Calculated properties

| crystal | space group | case | functional | remark | result |
|---|---|---|---|---|---|
| amorphous Ga-Zn oxide (Ga:Zn = 1:1) | - | Ga atom (bonded to 4 O; 2.70 Å from the defect) at interstitial H (charge -1; as a hydroxyl; nearest metals Zn at 2.2 Å, Zn at 2.5 Å, Ga at 2.7 Å, Ga at 2.8 Å and Ga at 3.0 Å) | LAK on r²SCAN geometries | such values missed their lab check; a learned potential made the glass; metals trap two of the electrons; the sign means little, as η is near 1 | quadrupole coupling C_Q of ⁷¹Ga 11.6 MHz |
| bare amorphous InGaZnO4 | - | C atom (in C9H17N2Zr; bonded to 3 H and N; one of 4 alike) of reacted ZrCp(NMe2)3 (split into C9H17N2Zr (on O and Zn) and C2H6N (on Ga)), coverage 0.86 per nm² | PBEsol ΔSCF on r²SCAN+rVV10 geometries | not checked against measurements; one small patch, and a learned potential made the glass; other products may be lower | core-level C 1s binding-energy shift (relative to C bonded to 3 H and N in gaseous ZrCp(NMe2)3) 0.65 eV |
| α-quartz silicon(IV) oxide | - | Li in an interstitial position complexed with Sn at the Si position, charge 0, spin 1/2, about C1 symmetry, nucleus: O with 1 Si at 1.60 Å, 1 Li at 1.83 Å and 1 Sn at 2.11 Å, 2.11 Å from the atom with the most spin | r²SCAN on HSE06 geometries | the sign means little, as η is near 1 | quadrupole coupling eQVzz/h of ¹⁷O 3.07 MHz |
| initially bare amorphous HfO2, then modified (O replaced by 2 Br: 0.8 per nm²) | - | recoil ejection of Hf from the surface, kick along the outward normal to the Hf atom, which has 5 Hf-O and 1 Hf-Br bonds to the surface and lies 1.65 Å below the highest atom, 1.19 nm² cell at 0 K | HSE06 on r²SCAN geometries | not checked against measurements; a learned potential made the glass | frozen-atom removal energy (to take neutral Hf far away with every atom frozen) 23.52 eV |
| bare Ir(111) | - | ordered monolayer of the phosphonic acid C11H25O4P (R-PO(OH)2 → RPO3H* + ½ H2, R = 11-hydroxyundecyl) | BEEF-vdW on rev-vdW-DF2 geometries | not checked against measurements; a thicker slab probably binds a little more strongly; a small difference, which magnifies errors | reaction energy per added molecule (on going from 3.93 to 4.49 per nm², negative if favourable) -1.1 eV; reaction energy per added molecule (on going from 4.49 to 5.24 per nm², negative if favourable) 0.9 eV |
| pre-reaction complex of the gas-phase ligand exchange Mo(CH2CHCH2)4 + Al(CH3)3 → Mo(CH2CHCH2)3(CH3) + Al(CH2CHCH2)(CH3)2 | - | spin multiplicity 1 | ωB97X-D3(BJ) | - | entropy at 298 K and 1 bar relative to the separated reactants -159.3 J/(mol K); total Hirshfeld charge on the first reactant's atoms 0.22 e |
| amorphous phase of In-Ga-Zn-O with 1:4:1 cation stoichiometry | - | Zn atom (bonded to 4 O at 1.92 to 2.07 Å), defect-free, melt-quenched sample 6 | HSE06 on r²SCAN geometries | such values missed their lab check; a learned potential made the glass | quadrupole coupling C_Q of ⁶⁷Zn -21.4 MHz |
| rutile GeO2 | P42/mnm | Cd on Ge's site, charge -1, spin 1/2, about D2h symmetry, nucleus: Ge with 6 O at 1.79 to 1.93 Å, 3.48 Å from the atom with the most spin, mean of 4 alike | r²SCAN on HSE06 geometries | the isotropic part lacks core polarization | isotropic ⁷³Ge hyperfine coupling a 0.71 MHz; axial ⁷³Ge hyperfine coupling b (A∥ = a + 2b) -0.04 MHz |
| SrF2(111) | - | reaction Sr* + 2 F* + NH3(g) → Sr vacancy + SrF(NH2)(g) + HF(g) at a top Sr atom (originally bonded to 7 F), A = 1.29 nm² per surface cell | r²SCAN+rVV10 | this method missed its lab check on which materials etch | overall reaction energy per atom removed 8.48 eV |
| elementary step HCHO* → HCO* + H* on C6H6-covered Mo(110) with 1.7 preadsorbed C6H6 per nm² | - | lateral cell area: 1.75 nm² | harmonic transition-state theory on RPBE//rev-vdW-DF2 | any barrier to entering the layer is left out | log10 of the reaction probability per collision from the gas (300 °C, if the layer doesn't block it) 0.0 |
| Pd_5 cluster adsorbed on a freestanding MoS2 monolayer with a top-side S vacancy concentration of 1/16 | - | lowest-energy structure found, unreacted with the surface | r²SCAN+rVV10 | this method missed its lab check | binding energy per atom against free atoms (positive if bound) 3.31 eV |
| ZnTe (space group F-43m) doped with P to 1.1×10²¹ cm⁻³ (6.25% substitution of Te) | - | ordered neutral dopants, r2SCAN+rVV10 lattice parameters of the pristine host, spin-orbit coupling neglected | LAK on r²SCAN geometries | not checked against measurements | number of free holes per dopant 1 |
| SiO2 on biaxially strained Si0.5Ge0.5(001) (in-plane lattice constant of Si) | - | Si dangling bond (backed by two Si and one Ge, a centre of the Pb family) near the interface, 0.9 Å into the Si0.5Ge0.5 from interface 1, total charge 0, reaction: Si-H → bare Si + H in a nearby bond | HSE06 | one path at one site in one model; the products have a lower arrangement; this method missed its lab check | reaction energy (final less initial state) 1.95 eV |
| PdSi (palladium monosilicide) | #62 | freestanding 1.36-nm-diameter nanowire oriented along the [010] direction, 34 atoms/cell, cell formula Pd17Si17 | RPBE on rescaled r²SCAN geometries | this method missed its lab check on elements' work functions | work function 4.64 eV |
| dissociation of adsorbed HCOOH into CHOH* and O* on Ru(10-15) carrying 0.6 p-cymene per nm² | - | 1.69 nm² cell, cymene: p-cymene | rev-vdW-DF2 | this method missed its lab check on clean surfaces' barriers; the barrier may be far too high, as the path may not begin at the reactant's lowest pose; the search may have missed a lower arrangement of the layer; any barrier to entering the layer is left out | energy of the transition state relative to the gas-phase reactant -0.48 eV |
| one sulfur atom introduced into the amorphous Ru50Ta50 structure | - | averaged over the simulated samples | r2SCAN | not checked against measurements; the chain of hops may not join up in DFT; a learned potential made the glass | zero-point correction to the activation energy of permeation (from triplet S2 gas) 0.03 eV; zero-point correction to the activation energy of diffusion -0.01 eV |